{"formula": "β-Si3N4(0001) with 6.0 NH2 and 6.0 NH per nm²", "case": "etch step (*N)2(*NH)SiF + H2O(g) + H2O(g) → (*N)2SiF(OH)···*NH2 + H2O(g) (H2O adding across the Si-N back bond (to *NH), with a second H2O as the proton's relay), 1.50 nm² cell", "xc": "RPBE//r2SCAN+rVV10", "remark": "not checked against measurements", "total binding energy of the two co-adsorbed molecules before reaction (negative if bound) [eV]": -0.35, "E_rxn, isolated reactants to isolated products [eV]": 1.24, "ΔE from separated reactants to adsorbed products, prior to desorption [eV]": 1.12, "desorption energy of the product molecule [eV]": 0.11}
{"formula": "OH/H-terminated Si(100)-(2×1), one OH and one H per dimer, with the OH groups all on one side of the row", "case": "etch step (*Si)2(*SiH)Si(OH) + HF(g) + HF(g) → (*Si)(*SiH)SiF(OH) + *SiH + HF(g) (HF breaking the Si-Si back bond, with a second HF as the proton's relay), lateral cell area of 1.18 nm²", "xc": "rev-vdW-DF2//r2SCAN+rVV10", "remark": "not checked against measurements", "total binding energy of the two co-adsorbed molecules before reaction (negative if bound) [eV]": -1.41, "E_rxn, isolated reactants to isolated products [eV]": -0.86, "ΔE from separated reactants to adsorbed products, prior to desorption [eV]": -1.11, "desorption energy of the product molecule [eV]": 0.25}
{"formula": "low-cristobalite SiO₂(101) with 4.9 single silanol groups per square nanometre", "case": "reaction O-H* + SiMe3(OMe) + MeNH2 → O-SiMe3* + MeOH + MeNH2 (first ligand exchange), 1.63 nm² slab cell", "xc": "HSE06-D3(BJ)//r2SCAN+rVV10", "remark": "not checked against measurements", "adsorption energy of both molecules together, before reaction, negative if bound [eV]": -1.72, "energy of reaction between isolated reactants and isolated products [eV]": -0.38, "reaction energy from separated reactants to separated products, best site found [eV]": -0.59, "energy of the adsorbed products relative to the separated reactants, before desorption [eV]": -1.64, "overall ΔE for desorbing the two volatile by-products [eV]": 1.26}
{"formula": "(2×1) Ge(100) with one chlorine atom chemisorbed on each atom of the surface dimers", "case": "etch step (*Ge)2(*GeCl)GeCl + H2O(g) + H2O(g) → (*Ge)2(*GeCl)Ge(OH) + HCl(g) + H2O(g) (H2O replacing Cl, with a second H2O as the proton's relay), periodic slab with a lateral area of 1.28 nm²", "xc": "r2SCAN+rVV10", "remark": "not checked against measurements", "total binding energy of the two coadsorbed reactants relative to the free molecules and surface (negative if bound) [eV]": -1.12, "E(separated products) − E(separated reactants) [eV]": 0.54, "reaction energy before product desorption (relative to isolated reactants) [eV]": -0.32, "ΔE for desorbing both volatile reaction products [eV]": 0.86}
{"formula": "Si₀.₅Ge₀.₅(100)-(2×1):H (one H per dimer atom)", "case": "etch step (*Si)SiF3 + HF(g) + H2O(g) → *SiH + H2O(g) + SiF4(g) (HF breaking the last Si-Si back bond, with H2O as the proton's relay; once the site has reacted with 2 HF), at the Si initially coordinated to three F (1.58, 1.59, 1.59 Å) and one Si (2.33 Å), cleavage of its 2.33 Å bond, 1.22 nm² surface cell", "xc": "rev-vdW-DF2//r2SCAN+rVV10", "remark": "not checked against measurements; one random arrangement of the alloy", "total binding energy of the two coadsorbed reactants relative to the free molecules and surface (negative if bound) [eV]": -0.72}
{"formula": "amorphous HfO₂ surface with an F coverage of 6.7 nm⁻²", "case": "etch step *HfF4 + *O + HF(g) + HF(g) → *HfF4-F + *O-H + HF(g) (HF splitting its H-F bond over HfF4 and O, with a second HF as the proton's relay), site with one Hf atom initially bonded to three O (1.96, 2.03, 2.03 Å) and four F (2.16, 2.18, 2.25, 2.43 Å), 1.19 nm² surface cell", "xc": "HSE06-D3(BJ)//r2SCAN+rVV10", "remark": "not checked against measurements; one patch of a glass that a learned potential made; one site of one small amorphous model; the surface is metastable, as it has a lower form", "total binding energy of the two co-adsorbed molecules before reaction (negative if bound) [eV]": -1.55}
{"formula": "OH/4H-SiC(0001) (1 OH per surface Si site)", "case": "etch step (*C)3Si(OH) + HF(g) + H2O(g) → (*C)3SiF + H2O(g) + H2O(g) (HF replacing OH, with H2O as the proton's relay), periodic slab with a lateral area of 0.98 nm²", "xc": "r2SCAN+rVV10", "remark": "not checked against measurements; on the hexagonally stacked one of this polytype's two terraces", "total binding energy of the two coadsorbed reactants relative to the free molecules and surface (negative if bound) [eV]": -1.08, "E(separated products) − E(separated reactants) [eV]": -0.16, "reaction energy before product desorption (relative to isolated reactants) [eV]": -1.27, "ΔE for desorbing both volatile reaction products [eV]": 1.11}
{"formula": "fluorinated monoclinic ZrO2(-111), with 18.0 F per nm²", "case": "etch step *ZrF4 + *O + HF(g) + HF(g) → *ZrF4-F + *O-H + HF(g) (HF splitting its H-F bond over ZrF4 and O, with a second HF as the proton's relay), at a site with one Zr that starts bonded to O at 1.97, O at 1.99, O at 2.24, F at 2.02, F at 2.07, F at 2.16 and F at 2.36 Å, 1.33 nm² cell", "xc": "rev-vdW-DF2//r2SCAN+rVV10", "remark": "not checked against measurements; the surface is metastable, as it has a lower form", "total binding energy of the two coadsorbed reactants relative to the free molecules and surface (negative if bound) [eV]": -1.10, "E(separated products) − E(separated reactants) [eV]": 0.56, "reaction energy before product desorption (relative to isolated reactants) [eV]": 0.09, "desorption energy E_des of the volatile product [eV]": 0.46}